Computed values

According to PBEsol, ordered CdS0.8Se0.2 (R3m, No. 160) (pressurized to 6 GPa) has a lowest optical phonon at the zone centre (negative if imaginary) of 16.98 cm⁻¹.